Bi<sub>2</sub>RuTe<sub>4</sub> (R-3m, rhombohedral) / r2SCAN+rVV10 / lowest optical vibration: 20 cm⁻¹ / highest vibration at Γ, with the longitudinal shift: 178 cm⁻¹
SbS<sub>2</sub> (P2<sub>1</sub>/c, monoclinic) / r2SCAN+rVV10 / lowest optical vibration: 40 cm⁻¹ / highest vibration at Γ, with the longitudinal shift: 453 cm⁻¹